Simulation summary

Zr2Se3S (space group P-3m1) was studied in DFT-HSE06, where its calculated energy gap equals 1.1 eV. TiLi2N2 (space group P-3m1) was studied in DFT-r2SCAN, where its calculated energy gap equals 1.2 eV. Within vdW-DF-cx, anti-Ruddlesden-Popper Ca4P2O is found to have a calculated energy gap of 1.2 eV. La2GeI2 (space group Pnma) was studied in DFT-HSE06, where its calculated energy gap equals 0.0 eV. Within r2SCAN+rVV10, CsNO2 (space group Imm2) (nonmagnetic calculation) is found to have a calculated energy gap of 2.9 eV. Within DFT-HSE06, TiHgBi2O6 (space group R3) is found to have a calculated energy gap of 3.4 eV. Within DFT-HSE06, InBa2AgO4 (space group P4/mmm) is found to have a calculated energy gap of 2.5 eV. Experimentally, Hg3Te2I2 (C2/c) has a band gap of 1.93 eV. Hg3Te2I2 (space group Imma) was studied in DFT-HSE06, where its calculated energy gap equals 2.1 eV.